Ga5AlPAs5 in P3m1
functional: DFT (PBE)
hole mass (harmonic mean over directions): 0.106 m_e
shear modulus (Hill average): 41.49 GPa
Young's modulus (Hill average): 102.5 GPa
elastic constant C11: 125.4 GPa
elastic constant C12: 40.54 GPa

YTaO4 in P-4m2
functional: DFT (PBE)
hole mass (harmonic mean over directions): 1.336 m_e

CuBiSCl2 in Cmcm, uniaxial [100] strain of +2%
functional: DFT-LDA
remark: doubtful
hole mass (harmonic mean over directions): 1.032 m_e

Ga4SeS3 in P3m1, -0.8% biaxial strain in the (0001) plane
functional: PBE+D3(BJ)
hole mass (harmonic mean over directions): 0.366 m_e
energy relative to the unstrained cell: 1.377 meV/atom
mean in-plane stress, positive in tension: -1.061 GPa

Hf2SnS3Se3, nanosheet
functional: GLLB-SC
hole mass (harmonic mean over directions): 0.283 m_e

ordered Sc0.5Al0.5N in P4/mmm
functional: r2SCAN meta-GGA
hole mass (harmonic mean over directions): 0.322 m_e

PbMgSeTe in P3m1, at 1.5 GPa
functional: DFT (PBEsol)
hole mass (harmonic mean over directions): 0.425 m_e

BaSnO2 in P4mm
functional: r2SCAN+rVV10
hole mass (harmonic mean over directions): 0.965 m_e